Relaxed structures from a DFT study of F on O's site next to Hf on La's site in La2O3 (P-3m1); on the O site with 6 La at 2.73 Å

They can include metastable forms, forms that only their symmetry keeps from distorting, and reference structures, such as a clean host or a free molecule. Many lattices were held, and may come from another functional. Learned potentials proposed many of the starting structures, and made any amorphous part.

A supercell with the defect (1 F, 1 Hf, 47 La and 71 O atoms, charge +2), relaxed in r2SCAN:
120
Lattice="0 13.6321 0 11.8057 -6.816 0 0 -6.816 -12.254" pbc="T T T"
O 7.928 -6.871 -12.171
O 9.8 -3.416 -12.228
O 7.812 -0.056 -12.17
O 5.94 3.4 -12.226
F 1.967 -3.226 -12.146
La 7.869 -4.61 -10.76
La 11.782 -4.472 -10.76
La 7.872 2.206 -10.76
La 3.959 2.343 -10.761
La 1.968 5.782 -10.804
La 11.803 -11.356 -10.734
La 6.046 -8.027 -10.727
La 9.893 -7.935 -10.742
La 3.937 -4.539 -10.733
La 9.694 -1.211 -10.727
La 5.851 -1.12 -10.741
La 1.968 -1.012 -10.702
O 5.846 -5.736 -10.175
O 11.774 -2.172 -10.164
O 9.893 1.08 -10.174
O 3.966 4.644 -10.164
O 7.957 -9.154 -10.087
O 9.866 -5.663 -10.088
O 0.056 -2.282 -10.087
O 3.879 -2.282 -10.087
O 7.784 -2.338 -10.086
O 1.967 1.237 -10.106
O 5.875 1.151 -10.087
O 1.967 -5.608 -10.026
O 11.775 -11.364 -8.295
O 5.988 -7.976 -8.306
O 9.876 -7.936 -8.295
O 7.849 -4.596 -8.329
O 3.966 -4.548 -8.295
O 11.797 -4.466 -8.318
O 9.754 -1.161 -8.306
O 1.968 -1.062 -8.279
O 5.867 -1.122 -8.294
O 7.89 2.219 -8.329
O 3.944 2.35 -8.318
O 1.968 5.69 -8.274
La 11.773 -2.211 -7.67
La 1.969 1.213 -7.659
La 3.97 4.605 -7.671
La 5.901 -5.698 -7.639
La 9.852 -5.66 -7.632
La 0.014 -2.277 -7.646
La 3.922 -2.276 -7.647
La 7.798 -2.326 -7.618
La 9.838 1.118 -7.64
La 5.888 1.155 -7.632
La 7.945 4.491 -7.62
La 1.967 7.975 -7.622
O 1.968 -3.389 -6.177
O 5.917 -3.418 -6.146
O 9.773 -3.42 -6.109
O 11.748 -0.018 -6.145
O 0.022 0.073 -6.092
O 3.912 0.075 -6.095
O 5.966 3.398 -6.108
O 9.824 3.4 -6.148
O 3.994 6.798 -6.145
O 7.955 -6.803 -6.045
O 7.789 0.013 -6.045
O 1.969 3.345 -6.039
La 1.967 -1.158 -4.716
La 9.849 -7.913 -4.582
La 3.967 -4.556 -4.615
La 7.914 -4.548 -4.579
La 5.89 -1.097 -4.582
La 9.799 -1.139 -4.619
La 0.068 2.269 -4.608
La 3.865 2.271 -4.608
La 7.825 2.269 -4.579
La 11.773 2.262 -4.615
La 1.967 5.667 -4.617
La 5.943 5.675 -4.618
O 3.933 -2.28 -3.966
O 1.967 7.945 -3.989
O 0.001 11.352 -3.966
O 9.933 -5.631 -3.859
O 7.824 -2.268 -3.909
O 11.781 -2.277 -3.948
O 9.81 1.141 -3.941
O 5.808 1.186 -3.86
O 3.958 4.539 -3.946
O 7.916 4.547 -3.908
O 5.931 7.956 -3.942
O 1.968 1.042 -3.846
O 1.967 -1.053 -2.279
O 9.829 -1.137 -2.174
O 11.793 2.274 -2.165
O 1.968 5.672 -2.177
O 5.912 5.679 -2.173
O 3.949 9.09 -2.165
O 7.936 -4.565 -2.106
O 5.865 -1.096 -2.074
O 0.338 2.228 -2.074
O 3.598 2.227 -2.072
O 7.806 2.25 -2.106
O 9.877 5.72 -2.073
Hf 1.968 0.903 -1.707
La 9.98 -5.624 -1.491
La 3.9 -2.274 -1.533
La 7.863 -2.27 -1.493
La 11.782 -2.248 -1.542
La 9.811 1.136 -1.51
La 5.763 1.192 -1.491
La 7.88 4.545 -1.491
La 3.957 4.568 -1.54
La 1.969 7.952 -1.525
La 5.932 7.951 -1.51
La 0.037 11.357 -1.533
O 0.456 0.191 -0.273
O 3.48 0.188 -0.273
O 9.981 -3.432 -0.069
O 5.761 3.385 -0.069
O 1.967 10.317 -0.093
O 0.023 6.801 -0.001
O 3.911 6.802 -0.001
